Computed values

We ran r2SCAN+rVV10 on Na2ScInS4 in No. 166 and found that its average volume per atom is 20 Å³/atom.